DFT results

Ca3N2 (R-3c) | G0W0 from r2SCAN, before the exciton | theoretical fundamental gap from G0W0 without electron–hole interaction 1.87 eV
Tl3GeTe3 (P-1) | G0W0 from r2SCAN, before the exciton | theoretical fundamental gap from G0W0 without electron–hole interaction 1.41 eV
CaO | G0W0 from r2SCAN, before the exciton | theoretical fundamental gap from G0W0 without electron–hole interaction 6.45 eV
monoclinic Li2SnO3 (C2/c) | G0W0 from r2SCAN, before the exciton | theoretical fundamental gap from G0W0 without electron–hole interaction 6.03 eV
BaZr(BO3)2 (R-3c) | G0W0 from r2SCAN, before the exciton | theoretical fundamental gap from G0W0 without electron–hole interaction 7.15 eV
ZrSiO4 (I41/amd) | G0W0 from r2SCAN, before the exciton | theoretical fundamental gap from G0W0 without electron–hole interaction 7.35 eV
α-CaAlF5 (C2/c) | G0W0 from r2SCAN, before the exciton | theoretical fundamental gap from G0W0 without electron–hole interaction 12.48 eV
beta-Al2TiO5 (Cmcm) | G0W0 from r2SCAN, before the exciton | theoretical fundamental gap from G0W0 without electron–hole interaction 5.84 eV